Within DD-RSH-CAM, a palladium-for-aluminum substitution in ordered In₀.₅Al₀.₅P (P-4m2) is found to have a Pd–P nearest-neighbour bond length for charge -2 of 2.40 Å and a Pd off-site displacement, q = -2 of 0.01 Å.